Computed values

PET-MAD-S 1.6 (machine-learned potential) run on SrInAlTe4 (P4/nbm) finished: arithmetic mean of the Voigt and Reuss shear moduli = 14.61 GPa, E_VRH = 36.71 GPa, elastic stiffness constant C11 = 38.84 GPa, elastic stiffness constant C12 = 18.94 GPa, elastic stiffness constant C13 = 13.30 GPa, elastic stiffness constant C33 = 59.01 GPa
MACE-MPA-0 (machine-learned potential) run on Na4LiI5 (R-3m) finished: arithmetic mean of the Voigt and Reuss shear moduli = 8.09 GPa, E_VRH = 20.70 GPa, elastic stiffness constant C11 = 25.07 GPa, elastic stiffness constant C12 = 11.06 GPa, elastic stiffness constant C13 = 10.33 GPa, elastic stiffness constant C33 = 27.31 GPa
PET-OMat-S (machine-learned potential) run on V2CSb (P6_3/mmc) finished: arithmetic mean of the Voigt and Reuss shear moduli = 60.44 GPa, E_VRH = 159.5 GPa, elastic stiffness constant C11 = 237.0 GPa, elastic stiffness constant C12 = 114.2 GPa, elastic stiffness constant C13 = 105.0 GPa, elastic stiffness constant C33 = 204.6 GPa
PET-OMAD-S (machine-learned potential) run on Mg2Rh (C2/c) finished: arithmetic mean of the Voigt and Reuss shear moduli = 27.35 GPa, E_VRH = 74.17 GPa, Poisson's ratio (Voigt–Reuss–Hill average) = 0.356, polycrystalline P-wave velocity = 4.865 km/s, speed of sound (shear waves, polycrystal) = 2.300 km/s, elastic Debye temperature θD = 304.4 K
PBEsol run on Cd2HgZn3Se6 (P3m1) finished: arithmetic mean of the Voigt and Reuss shear moduli = 19.80 GPa, E_VRH = 53.20 GPa, elastic stiffness constant C11 = 81.74 GPa, elastic stiffness constant C12 = 44.10 GPa, elastic stiffness constant C13 = 38.97 GPa
PET-OMat-S (machine-learned potential) run on Cr5Cu (Cmmm) finished: arithmetic mean of the Voigt and Reuss shear moduli = 78.80 GPa, E_VRH = 197.6 GPa, Poisson's ratio (Voigt–Reuss–Hill average) = 0.254, polycrystalline P-wave velocity = 5.627 km/s, speed of sound (shear waves, polycrystal) = 3.232 km/s, elastic Debye temperature θD = 468.5 K
SevenNet-l3i5 (machine-learned potential) run on Cs2KOI (P4/mmm) finished: arithmetic mean of the Voigt and Reuss shear moduli = 8.98 GPa, E_VRH = 22.99 GPa, elastic stiffness constant C11 = 30.40 GPa, elastic stiffness constant C12 = 9.68 GPa, elastic stiffness constant C13 = 11.26 GPa, elastic stiffness constant C33 = 31.98 GPa
r²SCAN run on InPS2Se2 (P1) finished: arithmetic mean of the Voigt and Reuss shear moduli = 12.35 GPa, E_VRH = 30.92 GPa, Poisson's ratio (Voigt–Reuss–Hill average) = 0.252, polycrystalline P-wave velocity = 3.138 km/s, speed of sound (shear waves, polycrystal) = 1.806 km/s